First-principles data

wurtz-kesterite CZSiS, -1% uniaxial strain along [100] by r2SCAN meta-GGA → longest distance from Zn to its first shell of neighbours 2.340 Å, mean transverse strain 0.253 %
Hf₃S₃Se₂Te (P3m1) by SevenNet-l3i5 (machine-learned potential) (remark: doubtful: it includes the strain energy of another functional's geometry) → formation energy -1.36 eV per atom
kesterite CZGeS, +1.5% biaxial strain in the (110) plane by HSE06 hybrid DFT → lowest optical phonon at the zone centre (negative if imaginary) 74.19 cm⁻¹
Si₃C (P3m1), at 10 GPa by GAM → resistivity times mean free path, ρλ (in the basal plane) 16.99 10⁻¹⁶ Ω m², resistivity times mean free path, ρλ (along c) 31.27 10⁻¹⁶ Ω m²
Sr₂CdBr₆ (P3̄1m), at 1.5 GPa by vdW-DF-cx → volume 31.6 Å³ per atom
AgInP₂Se₅S (P1) by rVV10 → calculated smallest direct gap 0.626 eV
Mg₃BeS₄ (R3̄m) by PET-MAD-S 1.6 (machine-learned potential) → volume 16.3 Å³ per atom
Li₂InGaO₄ (I4̄), at 3 GPa by rMGGAC (remark: doubtful: the run may have ended in a false, metastable or unconverged electronic or spin state) → calculated smallest direct gap 3.359 eV
In₄SbPBi₂ (I4̄), +3% biaxial strain in the (001) plane, other dimensions held by DFT (PBEsol) → calculated band gap 0.00 eV
YCuAg₃Zn₂ (Fmm2) by r2SCAN meta-GGA → density 8.394 g/cm³, mean distance to the nearest neighbour 2.641 Å, lattice constant a 5.169 Å, lattice constant b 9.485 Å, lattice constant c 9.794 Å, mean distance from Cu to its 11 nearest neighbours 2.826 Å
Cs₂PdH₆ (Fm3̄m) by DFT (PBEsol) → formation energy -0.29 eV per atom
L12 CrNi3 (Pm-3m), +2% uniaxial strain along [001] by HSE06 hybrid DFT (remark: doubtful; without LO-TO splitting) → highest zone-center phonon frequency 298 cm⁻¹